{"compound": "loss of one Cl atom from adsorbed SiBrCl₂ to the surface, forming SiBrCl* and Cl*, on Si-terminated WSi₂(112) in the tetragonal phase", "method": "r2SCAN+rVV10//rev-vdW-DF2", "remark": "not checked against measurements", "surface reaction energy ΔE, each adsorbate in its own cell [eV]": -0.49}
{"compound": "OH adsorbed on the clean W(110) surface", "system": "0.88 intact molecules per nm²", "method": "r2SCAN+rVV10", "surface distortion energy [eV]": 0.12, "energy cost of distorting the adsorbate from its free geometry to its adsorbed geometry [eV]": 0.01, "interaction energy of the strained adsorbate and surface in the distortion/interaction analysis [eV]": -4.55, "change in nonlocal dispersion energy on adsorption [eV]": -0.15, "ΔE_ZPE on adsorption [eV]": 0.14, "highest harmonic ν̃ of the adsorbate [1/cm]": 3759}
{"compound": "amorphous SiO2 with 4.1 OH per nm²", "system": "reaction O-H* + SiH2(NHtBu)2 → O-SiH(NHtBu)2* + H2 (first ligand exchange), 1.45 nm² cell", "method": "transition-state theory on HSE06-D3(BJ)//r2SCAN+rVV10 with a ωB97M-V cluster correction", "remark": "r2SCAN+rVV10 missed its lab check on barriers; one patch of a glass that a learned potential made", "log10 k for the surface reaction of the adsorbed reactant (k in s⁻¹, 100 °C)": -11.7, "log10 k for the surface reaction of the adsorbed reactant (k in s⁻¹, 200 °C)": -6.7, "log10 k for the surface reaction of the adsorbed reactant (k in s⁻¹, 300 °C)": -3.4, "log10 k for the surface reaction of the adsorbed reactant (k in s⁻¹, 400 °C)": -1.1}
{"compound": "H-capped Si₀.₂₅Ge₀.₇₅(001)-2×1", "system": "reaction H* + H* → H2(g) (recombinative desorption) at the two atoms of one dimer (Si-H and Si-H), periodic surface cell, 2.51 nm²", "method": "r2SCAN+rVV10", "remark": "this method missed its lab check on barriers; one random arrangement of the alloy", "energy barrier [eV]": 2.64, "reverse barrier from the adsorbed products [eV]": 0.52}
{"compound": "the aqueous cleavage of the Ge-Ge bond of Ge(GeH3)2F-GeH3 (a cluster model of germanium) by HF", "system": "3 further explicit waters, etchant at 1 mol/L, direct path with no adduct", "method": "B3LYP-D4/C-PCM", "remark": "this method missed its lab check; ωB97M-V's barriers for Ge and SiGe are far above those from measured etch rates", "G(top) − G(bottom) at 25 °C for the two points that set the ωB97M-V barrier [kJ/mol]": 155.9}
{"compound": "hexagonal molybdenum(IV) telluride", "system": "In replacing Mo", "method": "HSE06", "remark": "not converged with the cell's size; not checked against measurements", "(0/+) donor level above the valence band [eV]": 0.18, "(0/+) donor level below the conduction band [eV]": 1.03}
{"compound": "trimolybdenum silicide", "space_group": "Pm3̄n, no. 223", "system": "fluorine trapped by the molybdenum vacancy, F coordination: 3 Mo + 3 Si", "method": "r²SCAN", "Bader charge on F [e]": -0.78, "F Bader volume [Å³]": 9.0}
{"compound": "F-covered amorphous HfO₂ (6.7 F atoms/nm²)", "system": "ligand transfer F* + AlCl(CH3)2 → Cl* + AlF(CH3)2, which hands Cl to a top Hf atom (originally bonded to 5 F and 1 O), 1.19 nm^2 surface supercell", "method": "ωB97M-V//r2SCAN+rVV10", "remark": "r2SCAN+rVV10 missed its lab check on barriers; a higher saddle may lie on the way; a lower path may exist; one patch of a glass that a learned potential made; the barrier may be largely the molecule's release from another site; the surface is metastable, as it has a lower form", "reaction barrier with respect to the adsorbed reactant [eV]": 0.66, "energy of the transition state relative to the isolated reactants [eV]": -1.25, "reverse barrier from the adsorbed products [eV]": 0.64, "overall activation energy with desorption included, taken as the largest climb from any state to a later one [eV]": 1.92}